WSO<sub>2</sub> [Cmmm] by r2SCAN+SOC (remark: doubtful: the cell and its end members may not have kept one structure) => energy of mixing from WO3 and WS3 in the P6/mmm structure 259.5 meV/atom